Computed values

1. free-standing (001) slab of monoclinic (P21/c) HfO₂ with 6 cation layers, 2×1 cell, bare, doped with 1 Ti for Hf per 53 Å² cell, dopants in the outermost cation layer: r2SCAN+rVV10 (remark: this method missed its lab check) segregation energy from the film's middle (negative if favorable) -0.595 eV per Ti